Computed values

rev-vdW-DF2//r2SCAN+rVV10 run on H-covered Si(001)-2×1, reaction SiCl4(g) + H* → SiCl3* + HCl(g) (exchange with a surface group; the two bonds swap partners) at a surface Ge atom next to Si, 2.36 nm² cell (remark: not checked against measurements) finished: pre-reaction adsorption energy, negative when bound = -0.29 eV, reaction energy from separated reactants to separated products = 0.20 eV
HSE06-D3(BJ)//r2SCAN+rVV10 run on Si(111), with one H on each top Si atom, etch step (*Si)2SiF2 + H2O(g) → (*Si)SiF2(OH) + *SiH (H2O breaking the Si-Si back bond; once the site has reacted with 1 HF), 1.15 nm² cell (remark: not checked against measurements) finished: binding energy of the reactant on the surface before reaction (negative if bound) = -0.20 eV, reaction energy from the separated reactants to the product = -0.63 eV
HSE06-D3(BJ)//r2SCAN+rVV10 with a ωB97M-V cluster correction run on α-cristobalite SiO₂(101) with a surface F concentration of 4.9 × 10¹⁴ atoms/cm², etch step (*O)3SiF + CH3F(g) → (*O)2SiF2 + *OCH3 (CH3F breaking the Si-O back bond), 1.63 nm² cell (remark: not checked against measurements) finished: initial-state adsorption energy E_ad (negative for binding) = -0.25 eV, reaction energy from separated reactants to product = 0.21 eV
rev-vdW-DF2//r2SCAN+rVV10 run on Cl-covered Ge(111) with one adatom bound to each topmost Ge, etch step (*Ge)3GeCl + MeOH(g) → (*Ge)3Ge(OCH3) + HCl(g) (MeOH replacing Cl), 1.25 nm² cell (remark: not checked against measurements) finished: initial-state adsorption energy E_ad (negative for binding) = -0.18 eV, reaction energy from separated reactants to separated products = 0.42 eV, ΔE (separated reactants → adsorbed products) = 0.26 eV, E_des of the gaseous product = 0.16 eV